Computed values

Formula	System	Theory	Remark	E_removal (easiest site found, any ligands from the surface) [eV]
F-covered Au(111) at a coverage of 13.7 F atoms/nm², starting from the clean surface	removal of one surface atom as AuF(g), in-plane supercell area: 0.87 nm2	rev-vdW-DF2//r2SCAN+rVV10	not checked against measurements; a rebuilt layer, which a real surface needn't reach; an upper bound	2.83
reconstructed clean C54-TiSi2(001) after adsorption of 15.3 Br per nm²	removal of one surface atom as Ti(g), in-plane supercell area: 1.57 nm2	rev-vdW-DF2//r2SCAN+rVV10	not checked against measurements; a lower structure may exist; a rebuilt layer, which a real surface needn't reach; an upper bound; r2SCAN+rVV10's magnetism here may be an artefact	7.24
clean (2×2) adatom-reconstructed Si(111) surface, with rest atoms, after uptake of 11.7 F atoms/nm²	removal of one surface atom as SiF4(g), in-plane supercell area: 1.53 nm2	r2SCAN+rVV10	not checked against measurements; a rebuilt layer, which a real surface needn't reach; an upper bound	1.86
H-terminated Ge(100)-(2×1), one H per dimer atom, after substituting Cl for 3.1 H per nm²	removal of one surface atom as GeCl2(g), in-plane supercell area: 1.28 nm2	rev-vdW-DF2//r2SCAN+rVV10	not checked against measurements; an upper bound	3.25
ZrN(100) surface carrying 7.2 adsorbed fluorine atoms per nm², with no adsorbates beforehand	removal of one surface atom as NF3(g), in-plane supercell area: 0.84 nm2	r2SCAN+rVV10	not checked against measurements; an upper bound	16.22
initially clean α-Al2O3(1-102) surface after adsorption of 4.1 HF molecules per nm²	removal of one surface atom as AlF3(g), in-plane supercell area: 1.22 nm2	HSE06//r2SCAN+rVV10	not checked against measurements; an upper bound	5.85
initially bare Si0.5Ge0.5(100), with buckled dimers (p(2×2)), after adsorbing 13.1 O per nm²	removal of one surface atom as Ge(g), 1.23 nm² cell	r2SCAN+rVV10	not checked against measurements; a rebuilt layer, which a real surface needn't reach; an upper bound; one random arrangement of the alloy	4.27
GaN(10-10) with OH singly capping each uppermost Ga and H singly capping each uppermost N, at an adsorbed HF loading of 8.1 per nm²	removal of one surface atom as NH3(g), in-plane supercell area: 0.99 nm2	RPBE//r2SCAN+rVV10	not checked against measurements; a rebuilt layer, which a real surface needn't reach; an upper bound	0.95